Calculated properties

At the Boltzmann transport at a constant relaxation time (r2SCAN's bands fitted to HSE06's, with spin-orbit coupling) level, wurtzite-stannite Cu₂HgSiS₄ (temperature: 600, bands: hse06, doping: 19) shows a CRTA Seebeck coefficient α at n_h = 10¹⁹ cm⁻³ and T = 600 K of 476 uV/K, a conductivity effective mass m*_c for 10¹⁹ cm⁻³ p-type doping at 600 K of 1.29 m₀, a N_v*K* (p-type, 10¹⁹ cm⁻³, 600 K) of 2.0, a maximum p-type power factor at 600 K (τ = 10 fs) of 30.4 μW/(cm K²), a best-axis power factor S²σ at optimal hole doping at 600 K for a relaxation time of 10 fs of 45.2 μW/(cm K²) and a peak σS² along the most favourable axis relative to σS² along the least favourable axis at equal p-type doping (600 K) of 3.0. At the Boltzmann transport at a constant relaxation time (r2SCAN's bands fitted to HSE06's, with spin-orbit coupling) level, ordered In₀.₂₅Ga₀.₇₅Te [P6₃mc] (temperature: 600, bands: hse06, doping: 19) shows a CRTA Seebeck coefficient α at n_h = 10¹⁹ cm⁻³ and T = 600 K of 265 uV/K, a conductivity effective mass m*_c for 10¹⁹ cm⁻³ p-type doping at 600 K of 0.30 m₀, a N_v*K* (p-type, 10¹⁹ cm⁻³, 600 K) of 1.4, a maximum p-type power factor at 600 K (τ = 10 fs) of 8.6 μW/(cm K²), a best-axis power factor S²σ at optimal hole doping at 600 K for a relaxation time of 10 fs of 17.6 μW/(cm K²) and a peak σS² along the most favourable axis relative to σS² along the least favourable axis at equal p-type doping (600 K) of 4.3. According to Boltzmann transport at a constant relaxation time (r2SCAN's bands fitted to HSE06's, without spin-orbit coupling), BiGa₂S₄ [P4/nnc] (temperature: 600, bands: hse06, doping: 19) has a CRTA Seebeck coefficient α at n_h = 10¹⁹ cm⁻³ and T = 600 K of 516 uV/K, a conductivity effective mass m*_c for 10¹⁹ cm⁻³ p-type doping at 600 K of 2.59 m₀, a N_v*K* (p-type, 10¹⁹ cm⁻³, 600 K) of 1.1, a maximum p-type power factor at 600 K (τ = 10 fs) of 16.9 μW/(cm K²), a best-axis power factor S²σ at optimal hole doping at 600 K for a relaxation time of 10 fs of 31.3 μW/(cm K²) and a peak σS² along the most favourable axis relative to σS² along the least favourable axis at equal p-type doping (600 K) of 3.0. At the Boltzmann transport at a constant relaxation time (r2SCAN's bands fitted to HSE06's, with spin-orbit coupling) level, Cu₂ZnSiTe₂Se₂ [C2] (temperature: 600, bands: hse06, doping: 19) shows a CRTA Seebeck coefficient α at n_h = 10¹⁹ cm⁻³ and T = 600 K of 376 uV/K, a conductivity effective mass m*_c for 10¹⁹ cm⁻³ p-type doping at 600 K of 0.62 m₀, a N_v*K* (p-type, 10¹⁹ cm⁻³, 600 K) of 1.9, a maximum p-type power factor at 600 K (τ = 10 fs) of 28.4 μW/(cm K²), a best-axis power factor S²σ at optimal hole doping at 600 K for a relaxation time of 10 fs of 33.5 μW/(cm K²) and a peak σS² along the most favourable axis relative to σS² along the least favourable axis at equal p-type doping (600 K) of 1.3. According to Boltzmann transport at a constant relaxation time (r2SCAN's bands fitted to HSE06's, with spin-orbit coupling), K₂ThS₃ [C2/m] (temperature: 600, bands: hse06, doping: 19) has a CRTA Seebeck coefficient α at n_h = 10¹⁹ cm⁻³ and T = 600 K of 608 uV/K, a conductivity effective mass m*_c for 10¹⁹ cm⁻³ p-type doping at 600 K of 11.2 m₀, a N_v*K* (p-type, 10¹⁹ cm⁻³, 600 K) of 0.4, a maximum p-type power factor at 600 K (τ = 10 fs) of 9.9 μW/(cm K²), a best-axis power factor S²σ at optimal hole doping at 600 K for a relaxation time of 10 fs of 13.9 μW/(cm K²) and a peak σS² along the most favourable axis relative to σS² along the least favourable axis at equal p-type doping (600 K) of 3.2. According to Boltzmann transport at a constant relaxation time (r2SCAN's bands fitted to HSE06's, with spin-orbit coupling), AgInTeSe [I2₁2₁2₁] (temperature: 600, bands: hse06, doping: 19) has a CRTA Seebeck coefficient α at n_h = 10¹⁹ cm⁻³ and T = 600 K of 379 uV/K, a conductivity effective mass m*_c for 10¹⁹ cm⁻³ p-type doping at 600 K of 0.69 m₀, a N_v*K* (p-type, 10¹⁹ cm⁻³, 600 K) of 1.6, a maximum p-type power factor at 600 K (τ = 10 fs) of 17.3 μW/(cm K²), a best-axis power factor S²σ at optimal hole doping at 600 K for a relaxation time of 10 fs of 19.1 μW/(cm K²) and a peak σS² along the most favourable axis relative to σS² along the least favourable axis at equal p-type doping (600 K) of 1.2. According to Boltzmann transport at a constant relaxation time (r2SCAN's bands fitted to HSE06's, with spin-orbit coupling), ordered ZnSe₀.₇₅S₀.₂₅ [P4̄3m] (temperature: 600, bands: hse06, doping: 19) has a CRTA Seebeck coefficient α at n_h = 10¹⁹ cm⁻³ and T = 600 K of 409 uV/K, a conductivity effective mass m*_c for 10¹⁹ cm⁻³ p-type doping at 600 K of 0.75 m₀, a N_v*K* (p-type, 10¹⁹ cm⁻³, 600 K) of 2.0, a maximum p-type power factor at 600 K (τ = 10 fs) of 26.9 μW/(cm K²), a best-axis power factor S²σ at optimal hole doping at 600 K for a relaxation time of 10 fs of 26.9 μW/(cm K²) and a peak σS² along the most favourable axis relative to σS² along the least favourable axis at equal p-type doping (600 K) of 1.0.